Simulation summary

DFT-PBEsol predicts that the (11-20) surface of La2MgSiO6 (R-3) (remark: may be polar) has a surface energy γ of 2.44 J/m2.
r2SCAN+D3 gives InZrSe2S (P-3m1) an E_form of -1.22 eV per atom.
r2SCAN's bands fitted to HSE06's (with spin-orbit coupling) gives Au3TaTe4 (P-43m) (temperature: 900, bands: hse06, carriers: electrons, doping: 19) a HSE06+SOC band gap of the bands used of 1.65 eV.
DFT-r2SCAN gives Zn3BeSe4 (P-43m) a ρ of 5.09 g/cc, a formation energy with respect to competing phases of 17 meV/atom and an atomisation energy per atom of 3.15 eV per atom.
r2SCAN+rVV10 gives Be2GeSiP4 (I-4) a computed energy gap of 1.05 eV.
r2SCAN+rVV10 gives Na2Ca2N (R-3m) a total magnetic moment per atom of 0.00 μB per atom.
DFT-r2SCAN predicts that Sc2MgTiB4N2 (R-3m) has a 300 K resistivity of 8-nm-wide square nanowires from r2SCAN, corrected for spin-orbit interaction where applicable of 25.7 μΩ cm, a Drude relaxation time at 300 K (r2SCAN, with any spin-orbit correction) of 23.3 fs, a phonon contribution to the resistivity at 77 K from Ziman's formula with the r2SCAN functional and any spin-orbit coupling (SOC) correction of 0.59 μΩ cm, a plasma frequency ωp (r²SCAN, with any spin-orbit correction) of 3.20 eV, a temperature coefficient of the phonon-limited resistivity at 300 K of 0.536 % per K and a maximum-to-minimum directional resistivity ratio from r2SCAN with any spin-orbit coupling correction of 16.77.
Boltzmann equation in PET-OMat, on a structure that the potential relaxed and DFT didn't predicts that GaMoO3 (C2/m) (temperature: 300) has a proportion of lattice thermal conductivity due to interband phonon tunnelling at 300 K (Boltzmann transport, machine-learned interatomic potential) of 0.47 %, a fractional four-phonon scattering rate Γ4/Γ_tot of heat-carrying phonons at 300 K from the Boltzmann transport equation (BTE) using an ML interatomic potential of 4.3 %, a MFP below which phonons contribute 50% of κ_lat at 300 K (ML potential, BTE) of 130.2 nm, a κL along a at 300 K (MLIP, BTE) of 23.77 W/mK, a κph,b (300 K, MLIP + BTE) of 47.26 W/mK and a MLIP-based BTE lattice thermal conductivity along c at 300 K of 27.75 W/mK.